Computed values

[GGA-PBEsol] tetragonal moly disilicide (MoSi₂) (space group I4/mmm, no. 139), random substitution of silicon by molybdenum, 9% of Si sites or 5.8 defects per 100 total sites, initial magnetic moments parallel (remark: relaxed without spin): typical nearest-neighbour Mo–Mo separation = 2.75 Å, typical nearest-neighbor distance from Mo to Si = 2.57 Å, typical nearest-neighbour Si–Si separation = 2.60 Å